formula & functional & remark & result \\
\hline
monoclinic vanadium pentoxide (001) with an enargite Cu3AsS4 (010) overlayer & r2SCAN+rVV10 & - & work of separation 0.66 J/m²; minimum distance across the interface d_min 1.95 angstrom; interface dipole Δ -2.26 eV \\
monoclinic molybdenum dioxide (10-1) with an orthorhombic V6Si5 (110) overlayer & r2SCAN+rVV10 & - & work of separation 2.64 J/m²; minimum distance across the interface d_min 1.84 angstrom; work function of V6Si5 minus that of MoO2 0.19 eV \\
trigonal magnesium chloride (0001) with a hexagonal technetium (0001) overlayer & r2SCAN+rVV10 & this method failed a lab check: work of separation & work of separation 0.33 J/m² \\
C2/m Nb2Se(001) on P-3m1 Ge2As2Te5(0001) & r2SCAN+rVV10 & this method failed a lab check: work of separation & work of separation 0.62 J/m² \\
thallium (0001)/tungsten monoboride (112) interface & r2SCAN+rVV10 & - & work of separation 1.49 J/m²; work of adhesion (lesser of the work of separation and twice the metal surface energy) 0.94 J/m²; equilibrium contact angle 0 deg; interface spacing 2.37 angstrom \\
P4/mmm TiAl(001) on Pm-3m Ti3AlC(100) & r2SCAN+rVV10 & - & work of separation 4.02 J/m²; minimum distance across the interface d_min 2.05 angstrom; work function of TiAl minus that of Ti3AlC 0.33 eV \\
tetragonal tribarium silicate (110) with an α-B6O (01-12) overlayer & r2SCAN+rVV10 & - & work of separation 2.32 J/m²; minimum distance across the interface d_min 1.44 angstrom; interface dipole Δ 3.33 eV \\
Ta(110) on O-ended PdCoO2(0001) (delafossite structure) & r2SCAN+rVV10 & this method failed its lab check & work of separation 5.28 J/m²; work of adhesion (lesser of the work of separation and twice the metal surface energy) 5.28 J/m²; equilibrium contact angle 32 deg \\
copper (111)/iridium oxide (101) interface & r2SCAN+rVV10 & - & work of separation 2.39 J/m²; work of adhesion (lesser of the work of separation and twice the metal surface energy) 2.39 J/m²; equilibrium contact angle 73 deg; interface spacing 1.56 angstrom \\
rhombohedral gallium oxide (0001) with a cubic rubidium telluride (111) overlayer & r2SCAN+rVV10 & - & work of separation 0.58 J/m²; minimum distance across the interface d_min 2.59 angstrom; interface dipole Δ -1.20 eV \\
cubic cadmium selenide (111)A with a rhombohedral Bi4Te3 (10-14) overlayer & r2SCAN+rVV10 & - & work of separation 0.45 J/m²; minimum distance across the interface d_min 2.96 angstrom; interface dipole Δ -0.14 eV \\
P31c Si3N4(10-10) on P-4m2 HgCdTe2(100) [zincblende (110)] & r2SCAN+rVV10 & - & work of separation 0.85 J/m²; minimum distance across the interface d_min 2.09 angstrom; interface dipole Δ 0.01 eV \\
fcc platinum (110) with a tetragonal tantalum tetratelluride (110) overlayer & r2SCAN+rVV10 & - & work of separation 1.87 J/m²; minimum distance across the interface d_min 2.52 angstrom; work function of TaTe4 minus that of Pt -1.52 eV \\
ruthenium (0001)/Ta-terminated Ta2AlC (0001) interface & r2SCAN+rVV10 & this method failed its lab check & work of separation 6.25 J/m²; work of adhesion (lesser of the work of separation and twice the metal surface energy) 6.25 J/m²; equilibrium contact angle 22 deg \\
Pm-3m YPt3(110) on Imm2 Cu2GeTe3(010) & r2SCAN+rVV10 & - & work of separation 1.98 J/m²; minimum distance across the interface d_min 2.51 angstrom; work function of YPt3 minus that of Cu2GeTe3 0.18 eV \\
tetragonal magnesium fluoride (110) with a tetragonal bismuth oxytelluride (101) overlayer & r2SCAN+rVV10 & - & work of separation 0.32 J/m²; minimum distance across the interface d_min 2.72 angstrom; interface dipole Δ 0.37 eV \\
tungsten (110)/Ta-terminated tungsten carbide-structured tantalum nitride (10−12) interface & r2SCAN+rVV10 & - & work of separation 4.82 J/m²; work of adhesion (lesser of the work of separation and twice the metal surface energy) 4.82 J/m²; equilibrium contact angle 77 deg; interface spacing 2.10 angstrom \\
tetragonal Ga2AsP (112) [zincblende (110)] with a tetragonal copper gallium diselenide (110) overlayer, coincidence cell 2 & r2SCAN+rVV10 & - & work of separation 1.45 J/m²; closest atomic contact across the interface 2.21 angstrom; interface dipole Δ 0.05 eV \\
zinc-blende zinc telluride (110) with an α-V2C (110) overlayer & r2SCAN+rVV10 & this method failed a lab check: work of separation & work of separation 2.70 J/m² \\
trigonal titanium ditelluride (0001) with a rock-salt indium monotelluride (111) overlayer & r2SCAN+rVV10 & - & work of separation 0.44 J/m²; minimum distance across the interface d_min 3.00 angstrom; work function of InTe minus that of TiTe2 -0.90 eV \\
rhombohedral alumina (0001) with a tetragonal hafnium dihydride (112) overlayer & r2SCAN+rVV10 & this method failed a lab check: work of separation & work of separation 1.61 J/m² \\
bilayer NiPSe3 & r2SCAN+rVV10 & this method failed a lab check: work of separation & work of separation 0.274 J/m² \\
R-3m NaErS2(0001) on P-3m1 CaMg2Bi2(0001) & r2SCAN+rVV10 & - & work of separation 0.52 J/m²; minimum distance across the interface d_min 2.70 angstrom; interface dipole Δ -1.96 eV \\
monoclinic PbTi3O7 (001) with a cubic boron arsenide (111)B overlayer & r2SCAN+rVV10 & - & work of separation 1.20 J/m²; minimum distance across the interface d_min 1.36 angstrom; interface dipole Δ 1.69 eV \\
chromium (110)/divanadium carbide (111) interface & r2SCAN+rVV10 & - & work of separation 3.39 J/m²; work of adhesion (lesser of the work of separation and twice the metal surface energy) 3.39 J/m²; equilibrium contact angle 85 deg; interface spacing 1.02 angstrom \\
copper (111)/yttrium orthovanadate (100) interface & r2SCAN+rVV10 & this method failed a lab check: a work of adhesion's change between two substrates & work of separation 0.72 J/m²; work of adhesion (lesser of the work of separation and twice the metal surface energy) 0.72 J/m²; equilibrium contact angle 128 deg \\
trigonal CaMg2As2 (0001) with a rhombohedral gallium oxide (0001) overlayer & r2SCAN+rVV10 & - & work of separation 1.86 J/m²; minimum distance across the interface d_min 2.00 angstrom; interface dipole Δ 0.25 eV \\
cubic potassium bromide (110) with a cubic gallium arsenide (110) overlayer & r2SCAN+rVV10 & - & work of separation 0.25 J/m²; minimum distance across the interface d_min 2.50 angstrom; interface dipole Δ 1.21 eV \\
P4/nmm HfSiS(001) on F-43m ZnS(100) & r2SCAN+rVV10 & this method failed a lab check: work of separation & work of separation 0.33 J/m² \\
copper (001)/magnesium carbonate (10−14) interface & r2SCAN+rVV10 & this method failed a lab check: a work of adhesion's change between two substrates & work of separation 0.51 J/m²; work of adhesion (lesser of the work of separation and twice the metal surface energy) 0.51 J/m²; equilibrium contact angle 138 deg \\
cubic zinc selenide (110) with an orthorhombic iridium monosilicide (010) overlayer & r2SCAN+rVV10 & this method failed a lab check: work of separation & work of separation 1.19 J/m² \\
cubic manganese selenide (100) with a tetragonal InGaP2 (001) [zincblende (100)] overlayer & r2SCAN+rVV10 & - & work of separation 1.01 J/m²; minimum distance across the interface d_min 2.63 angstrom; interface dipole Δ 0.33 eV \\